Simulation summary

| crystal | space group | system | theory | remark | substitution energy [eV] |
|---|---|---|---|---|---|
| Fe2Si | P-3m1 | Cd substituting for Si, 1 in 12 | DFT (PBEsol) | - | 3.55 |
| Cs3NaPb4 | P21/m, No. 11 | As_Pb center (5-fold site), 1 out of 16 | r2SCAN+rVV10 | doubtful | 0.07 |
| Ca4Hf4O11 | Pm, No. 6 | Y_Hf center (6-fold site), 1 out of 8 | HSE06 hybrid DFT | doubtful: two programs disagree under PBEsol | -0.19 |
| bismuth oxyselenide (Bi2O2Se) | I4/mmm, No. 139 | S_Se center, 1 out of 5 | optB88-vdW | doubtful: it includes the strain energy of another functional's geometry | -0.16 |